Computed values

Compound & Symmetry & System & Method & Remark & Result \\
\hline
amorphous Ga2O3 & - & O atom (bonded to 3 Ga; 3.70 Å from the defect) at an O vacancy holding one H (charge -1; as H on metal; the missing O was bonded to 3 Ga; nearest metals Ga at 1.7 Å, Ga at 1.9 Å, Ga at 2.1 Å, Ga at 3.1 Å and Ga at 3.3 Å) & LAK on r2SCAN geometries & such values missed their lab check; a learned potential made the glass; metals trap two of the electrons; includes a lasting rearrangement of the glass & ¹⁷O QCC (C_Q) 6.24 MHz \\
monoclinic hafnium oxide & P2$_1$/c, No. 14 & vacancy–hydrogen complex (V$_{Hf}$–H$_{i}$), total magnetization (μB): 1 for q = -2, 0 for q = -3 & DFT-r2SCAN & one charge is never the lowest (negative U); the host also self-traps holes; from an extrapolated curve; such barriers missed their lab check, and real ones can be far lower & classical hole capture barrier at charge -3 from the configuration coordinate diagram 0.00 eV; Marcus hole-capture barrier, q = -3 0.03 eV \\
a 6-layer stack of BN in Ab Bc Ca Bc Ca Bc stacking & - & sites lettered from the bottom, anions in capitals & rev-vdW-DF2 & not checked against measurements & in-plane lattice constant held at the single-layer value 2.509 Å; out-of-plane potential difference (top minus bottom, in vacuum) 141.1 mV; out-of-plane 2D polarization (positive upward) 1.249 pC/m \\
m-zirconia & - & mercury at the zirconium position (HgZr), charge -1, spin 1/2, about C1 symmetry, nucleus: Hg with 6 O at 2.12 to 2.43 Å, part of the defect, 2.2 Å from the atom with the most spin & DD-PBE0 on HSE06 geometries & this charge is never the stable one; the isotropic part lacks core polarization & Fermi contact hyperfine coupling of ¹⁹⁹Hg -1673 MHz; anisotropic ¹⁹⁹Hg hyperfine constant b (A∥ = a + 2b) -117 MHz \\
bare Nb(110) & - & ordered monolayer of the carboxylic acid C13H26O2 (R-COOH → RCOO* + ½ H2, R = dodecyl), 3.72 molecules per nm², 2 per cell & BEEF-vdW on rev-vdW-DF2 geometries & not checked against measurements & work function of the surface without the monolayer 4.67 eV \\
Al$_3$Ir & P6$_3$/mmc, No. 194 & cleavage along the (10$\bar{1}$0) plane, Na$_3$As-type, cleavage plane passing through an atomic layer (the layer's atoms shared by both halves), Al outermost on each face & DFT-r2SCAN & this cut was chosen for its relaxed work, and a flat one may break fewer bonds & decohesion energy without relaxation at a separation of 0.15 Å beyond the equilibrium interplanar spacing 0.107 J m⁻²; decohesion energy without relaxation at a separation of 0.3 Å beyond the equilibrium interplanar spacing 0.352 J m⁻²; decohesion energy without relaxation at a separation of 0.45 Å beyond the equilibrium interplanar spacing 0.651 J m⁻²; decohesion energy without relaxation at a separation of 0.6 Å beyond the equilibrium interplanar spacing 0.960 J m⁻²; decohesion energy without relaxation at a separation of 0.8 Å beyond the equilibrium interplanar spacing 1.340 J m⁻²; decohesion energy without relaxation at a separation of 1.05 Å beyond the equilibrium interplanar spacing 1.728 J m⁻² \\
Pb substituting for Au at the Σ7 (321)[$\bar{1}$11] symmetric tilt grain boundary in fcc Au & - & 44-site bicrystal, 5.1 Å wide at its narrowest, GBs every 12 Å, one Pb atom per 0.32 nm² of GB, strained along the GB normal at 0 K with lateral lattice constants fixed, ε = 0 at the pristine bicrystal length, positive = tensile & RPBE & - & normal stress at 13.5% elongation 4.8 GPa; normal stress at 21% elongation 4.0 GPa; normal stress at 24% elongation 3.7 GPa \\
gallium zinc oxide (amorphous, 2 Ga per 1 Zn) & - & H atom (neighbours Zn at 1.73 Å (which has 3 O), Ga at 1.76 Å (4 O); nearest O at 2.48 and 2.51 Å) at an O vacancy with one H 2.8 Å away (charge -1; as H on metal; the missing O was bonded to 2 Ga and 1 Zn; the metals nearest to the vacant site are Ga at 1.5 Å, Ga at 1.5 Å, Zn at 2.6 Å, Ga at 3.5 Å and Zn at 3.5 Å) & DFT-r2SCAN & such values missed their lab check, which had only other elements; a learned potential made the glass; metals trap two of the electrons & ²H quadrupole coupling C_Q (eQV_zz/h) -0.035 MHz; electric field gradient asymmetry parameter 0.80 \\
hydroxylated anatase TiO$_2$(001) surface (4.7 terminal OH/nm²) & - & Cl atom (in Cl3Si; bonded to Si; one of 3 alike) of the adsorbed product of the step O-H* + SiCl4 → O-SiCl3* + HCl, adsorption density 0.78 nm⁻² & PBEsol ΔSCF on r2SCAN+rVV10 geometries & not checked against measurements; the real surface's full reconstruction is left out; the product may have lower forms & Cl 2p3/2 XPS chemical shift referenced to the Cl atom bonded to Si in the free SiCl$_4$ molecule -1.16 eV \\
cubic yttrium oxide & - & cobalt at the yttrium position (CoY), charge +2, spin 3, on the Y site with 6 O at a mean 2.28 Å, about C1 symmetry, nucleus: O with 1 Co at 1.84 Å and 3 Y at 2.45 to 2.64 Å, 1.84 Å from the atom with the most spin & DD-PBE0 on HSE06 geometries & a lower, rearranged state exists & isotropic ¹⁷O HFCC -14.3 MHz; A$_{dip}$(¹⁷O) (A∥ = A$_{iso}$ + 2A_dip) 2.46 MHz; oxygen-17 quadrupole coupling constant (QCC) -2.97 MHz; N↑ − N↓ in the atom's Voronoi cell 0.489 electrons \\
CHC(CF$_3$)(O)O* fragmentation step giving CF$_3$C(O)O* + CH* on an Ir(100) slab & - & - & RPBE//rev-vdW-DF2 & not checked against measurements & reaction energy at infinite separation of the adsorbed species -1.54 eV \\
amorphous In-Ga-Zn-O (In:Ga:Zn = 5:1:3) & - & In atom (bonded to 5 O; 3.61 Å from the defect) at an O vacancy with one H 2.5 Å away (charge -1; as H on metal; the missing O was bonded to 3 In and 1 Zn; the metals nearest to the vacant site are In at 1.6 Å, In at 1.8 Å, Zn at 2.7 Å, In at 2.7 Å and In at 3.3 Å) & DFT-r2SCAN & such values missed their lab check, which had only other elements; a learned potential made the glass; metals trap two of the electrons, and in HSE06 such forms are almost never as stable as charge +1 & indium-115 quadrupolar coupling C_Q 408 MHz; electric field gradient asymmetry parameter 0.45 \\
non-crystalline Si$_2$N$_2$O with functional groups at areal densities of 1.7 nm⁻² (NH$_2$), 3.4 nm⁻² (OH) and 3.4 nm⁻² (NH) & - & etch step (*N)(*O)2Si(NH2) + H2O(g) → (*O)2Si(NH2)(OH) + *NH (H2O breaking the Si-N back bond), cleavage of the 1.72 Å bond of the Si initially coordinated by O at 1.63 and 1.64 Å and N at 1.71 and 1.72 Å, cell area 1.18 nm² & transition-state theory on rev-vdW-DF2//r2SCAN+rVV10 & r2SCAN+rVV10 missed its lab check on barriers; a higher saddle may lie on the way; its edge-sharing tetrahedra may be unusually reactive; one patch of a glass that a learned potential made; one site of one small amorphous model; the surface is metastable, as it has a lower form & log₁₀[r(1 Torr, 250 °C)/s⁻¹] for reaction from the gas phase (r per free site) -4.7; log₁₀[r(1 Torr, 600 °C)/s⁻¹] for reaction from the gas phase (r per free site) -2.1; log10 of the forward rate constant (s⁻¹) at 25 °C, starting from the adsorbed reactant -11.6; log10 of the forward rate constant (s⁻¹) at 250 °C, starting from the adsorbed reactant -1.3; log10 of the forward rate constant (s⁻¹) at 600 °C, starting from the adsorbed reactant 4.2 \\
cubic gallium phosphide & - & rhodium at the gallium position (RhGa), charge +2, atom: P with 1 Rh at 2.27 Å and 3 Ga at 2.42 to 2.43 Å, 2.3 Å from the defect & HSE06 ΔSCF on r2SCAN geometries & such values missed their lab check, which had only other elements; one k-point can split like atoms by about 0.3 eV; less sure, as charge may have moved towards the hole & ΔBE(P 2p) vs. defect-free bulk 1.06 eV \\
α-cristobalite SiO$_2$(101) with 2.4 trimethylsilyl-capped oxygen atoms and 2.4 OH groups per nm² & - & band of the symmetric C-H stretch of CH3 bonded to Si (3 modes per cell) at the reacting site before the step O-H* + HfCl4 → O-HfCl3* + HCl, simulation cell of 1.6 nm² & DFT-PBEsol & not checked against measurements; one of several forms of this termination; rough, from few k-points & total in-plane IR intensity per cell (both components added) 6.8 km/mol \\
reaction Ir(CO)* → Ir* + CO* on Si-terminated IrSi(011) (axes b < a < c) precovered with 15.3 Si per nm² & - & A = 1.57 nm² & harmonic transition-state theory on r2SCAN+rVV10//rev-vdW-DF2 & the same calculation in rev-vdW-DF2 missed its lab check on clean surfaces' barriers; the surface itself rearranges; an adsorbed state may be short-lived; the barrier may be far too high, as the path may not begin at the reactant's lowest pose; the layer is metastable; only an estimate, as no saddle converged & log10(k$_{rev}$/s⁻¹) at 300 °C, per site at unit coverages 10.7 \\
SiH$_2$Cl$_2$* → SiH$_2$Cl* + Cl* on the Ni-terminated (100) surface of δ-Ni$_2$Si (b < a < c setting) with 2.9 CH$_2$CHCH$_2$/nm² preadsorbed & - & A = 1.05 nm² & harmonic transition-state theory on RPBE//rev-vdW-DF2 & the layer rearranges into a higher form than its reference, and a lower one may exist & 200 °C forward rate constant, log10(k/s⁻¹) 1.1; 300 °C forward rate constant, log10(k/s⁻¹) 3.2; 400 °C forward rate constant, log10(k/s⁻¹) 4.6; log10(k$_{rev}$/s⁻¹) at 300 °C, per site at unit coverages 3.1; log10 of the unblocked reaction probability per gas-surface encounter at 300 °C (no blocking by the layer) -13.7 \\
thermal ALD of Ru on Ru(10-15) from Ru(acac)2(CO)2, then O3 & - & doses: 10 Pa for 2 s then 100 Pa for 10 s, with 5 s purges, acac: acetylacetonate & a mean-field microkinetic model on rev-vdW-DF2 (worse than guessing on published processes) & this model missed its lab check; every site acts as a step edge in the model; the model has no sink for the precursor's carbon, so any that stays limits growth; saturation is unsure, as dense layers rebuild the surface; self-limited growth & net growth per cycle (GPC) of Ru at 200 °C 2.2 atoms/nm² \\
cubic gallium arsenide & - & tungsten at the gallium position (WGa), total magnetization (μB): 2 for q = +1, 1 for q = 0 & DFT-r2SCAN & the spin is unsure & generalised configuration coordinate offset ΔQ between the +1 and 0 charge states 1.06 amu^½ Å; largest atom displacement on changing charge state, +1/0 0.04 Å \\
Rh(CH2CHCHCH2)Cp adsorbed on Rh(111) precovered with 5.7 NH per nm² & - & A = 1.57 nm² & rev-vdW-DF2 & this method missed its lab check on clean surfaces & formation energy (against Rh(CH2CHCHCH2)Cp(g)) -1.03 eV; shift in adsorption energy vs. the clean surface (positive if weaker) 1.80 eV \\
amorphous In-Ga oxide (In:Ga = 1:2) & - & O atom (bonded to 1 In and 2 Ga; to 2 In and 2 Ga without the defect; 3.20 Å from the defect) at an O vacancy holding two H (charge 0; as two H on metals; the missing O was bonded to 2 In and 1 Ga; nearest metals Ga at 1.9 Å, Ga at 2.7 Å, In at 2.9 Å, Ga at 3.2 Å and In at 3.3 Å) & DFT-r2SCAN & not checked against measurements; a learned potential made the glass; with the core hole its sign may differ & initial-state chemical shift of the O 1s binding energy from its mean in the defect-free film -0.98 eV; initial-state contribution to the O 1s binding energy shift, referenced to the same atom with no defect present -0.42 eV \\
amorphous In2O3 & - & O atom (bonded to 4 In; 3.42 Å from the defect) at an O vacancy holding one H (charge -1; as H on metal; the missing O was bonded to 3 In; nearest metals In at 1.7 Å, In at 1.9 Å, In at 2.2 Å, In at 3.3 Å and In at 3.7 Å) & LAK on r2SCAN geometries & such values missed their lab check; a learned potential made the glass; the structure isn't a minimum in HSE06; it may ionize in a larger cell; metals trap two of the electrons, and in HSE06 such forms are almost never as stable as charge +1 & ¹⁷O QCC (C_Q) -1.17 MHz \\
wurtzite gallium nitride & P6$_3$mc, No. 186 & iron–magnesium complex (FeGa–MgGa), charge -1, Cs symmetry, atom: the defect's Mg, with 4 N as neighbours & DFT-r2SCAN & - & highest single-atom vibrational wavenumber with all other atoms frozen 405 cm^-1; ν̃_E (intermediate-stiffness axis, all other atoms fixed) 397 cm^-1; lowest principal Einstein frequency of the atom with the rest of the lattice held fixed 380 cm^-1 \\
non-crystalline Zr$_2$Al$_2$O$_7$ & - & one Ar atom, lowest-energy interstitial site of one cell, centre 2.5 Å from the nearest pristine host atom, shortest contact with the host Ar···O 2.64 Å & r2SCAN+rVV10 & not checked against measurements; a learned potential made the glass & E(host + dissolved gas) − E(host) − E(free gas) 1.08 eV; change in zero-point energy on dissolution 0.04 eV \\